Computed values

a ZrTi2(10-10) slab (No. 191) (8.1 Å film) was studied in GGA-PBE (remark: doubtful: it includes the strain energy of another functional's geometry), where its surface energy equals 2.04 J m-2.
The (100) surface of NbW (Cmmm) (6.5 Å film) was studied in GGA-PBE, where its surface energy equals 3.41 J m-2.
Within WC, an ordered RuGa0.5Al0.5(110) slab (No. 123) (6.3 Å film) (remark: doubtful: it includes the strain energy of another functional's geometry) is found to have a surface energy of 2.17 J m-2.
Within GGA-PBE, a TaW2CN2(010) slab (No. 38) (8.8 Å film) is found to have a surface energy of 2.43 J m-2.
Within DFT-LDA, the (100) surface of Zr3Si2 (P4/mbm) (3.6 Å film) (remark: doubtful: it includes the strain energy of another functional's geometry) is found to have a surface energy of 2.56 J m-2.
Within PBE+D3, the (11-20) surface of InAlO3 (R3c) (7.8 Å film) (remark: doubtful: it includes the strain energy of another functional's geometry) is found to have a surface energy of 1.49 J m-2.
When SiO2 (amorphous) is measured, the mean surface energy is 0.26 J/m² (296 K, total surface energy, anhydrous, heat of solution). Within r2SCAN meta-GGA, a rutile-type SiO2(100) slab (6.3 Å film) (remark: doubtful: it includes the strain energy of another functional's geometry) is found to have a surface energy of 1.38 J m-2.
Within GGA-PBE, a VNbCN(11-20) slab (No. 156) (4.4 Å film) is found to have a surface energy of 2.61 J m-2.
Within PBE+D3, a Ga2InAsSb2(100) slab (No. 119) (5.5 Å film) (remark: doubtful: it includes the strain energy of another functional's geometry) is found to have a surface energy of 0.35 J m-2.
an InAlSbBi(11-20) slab (No. 160) (9.2 Å film) was studied in WC (remark: doubtful: it includes the strain energy of another functional's geometry), where its surface energy equals 0.44 J m-2.
a MnP-type NiSi(001) slab (No. 62) (11.0 Å film) was studied in GGA-PBE (remark: doubtful: it includes the strain energy of another functional's geometry), where its surface energy equals 1.94 J m-2.
Within PET-OMat-S (machine-learned potential), an InGaAlN3(11-20) slab (No. 156) (8.2 Å film) is found to have a surface energy of 1.43 J m-2.
a PdSe2(100) slab (No. 205) (6.3 Å film) was studied in r2SCAN meta-GGA, where its surface energy equals 0.23 J m-2.
a GeSi2N4(010) slab (No. 11) (7.4 Å film) was studied in r2SCAN+D3(BJ) (remark: doubtful: it includes the strain energy of another functional's geometry), where its surface energy equals 2.92 J m-2.
a TiPdSi2(010) slab (No. 26) (4.8 Å film) was studied in GGA-PBEsol, where its surface energy equals 1.45 J m-2.
The (100) surface of Al2SeS (Pmn21) (5.6 Å film) was studied in DFT-LDA (remark: doubtful: it includes the strain energy of another functional's geometry), where its surface energy equals 0.78 J m-2.
an YTaO4(001) slab (No. 4) (15.9 Å film) was studied in GGA-PBEsol, where its surface energy equals 1.85 J m-2.
Within PW91, an antifluorite K2PtBr6(111) slab (18.3 Å film) (remark: doubtful: it includes the strain energy of another functional's geometry) is found to have a surface energy of 0.06 J m-2.
a WC-type ZrS(11-20) slab (No. 187) (5.2 Å film) was studied in PW91 (remark: doubtful: it includes the strain energy of another functional's geometry), where its surface energy equals 1.62 J m-2.
Within DFT-LDA, a PtCu2(001) slab (No. 139) (9.8 Å film) (remark: doubtful: it includes the strain energy of another functional's geometry) is found to have a surface energy of 2.12 J m-2.
The (11-20) surface of ZrSiC2 (P3m1) (8.3 Å film) was studied in DFT-LDA (remark: doubtful: it includes the strain energy of another functional's geometry), where its surface energy equals 1.53 J m-2.
Within MACE-MPA-0 (machine-learned potential), the (11-20) surface of Mg2SSe (R-3m) (7.5 Å film) is found to have a surface energy of 0.62 J m-2.
a TiTaO4(110) slab (No. 109) (4.7 Å film) was studied in PW91 (remark: doubtful: it includes the strain energy of another functional's geometry), where its surface energy equals 1.04 J m-2.
Within PET-OMat-S (machine-learned potential), a B20 CrSi(001) slab (6.8 Å film) is found to have a surface energy of 2.16 J m-2.
Experiment gives Ge (Fd-3m) a surface energy of 1.06 J/m² ({111} implied). a Ge(0001) slab (No. 194) (12.0 Å film) was studied in SCAN (remark: doubtful: it includes the strain energy of another functional's geometry), where its surface energy equals 0.42 J m-2.
As measured, ZrO2 (tetragonal, P42/nmc) has a mean surface energy of 0.9 J/m² (nanostructure, surface enthalpy, nanocrystalline samples, area from XRD crystallite size, oxide melt solution calorimetry). a tetragonal ZrO2(100) slab (9.1 Å film) was studied in vdW-DF, where its surface energy equals 1.52 J m-2.
Within GGA-PBE, a PtPdGe2(010) slab (No. 11) (7.3 Å film) (remark: doubtful: it includes the strain energy of another functional's geometry) is found to have a surface energy of 1.14 J m-2.
Within PET-OMAD-S (machine-learned potential), a corundum-type Ga2O3(0001) slab (4.5 Å film) is found to have a surface energy of 1.17 J m-2.
a C54 TiGe2(100) slab (4.9 Å film) was studied in rev-vdW-DF2, where its surface energy equals 1.09 J m-2.
Within GGA-PBE, a PbSiGe2(11-20) slab (No. 156) (6.3 Å film) is found to have a surface energy of 0.49 J m-2.
Within GGA-PBEsol, a WRuP2(010) slab (No. 31) (17.4 Å film) is found to have a surface energy of 2.36 J m-2.
a GaAlAsSb(11-20) slab (No. 156) (4.2 Å film) was studied in PBE+D3(BJ), where its surface energy equals 0.61 J m-2.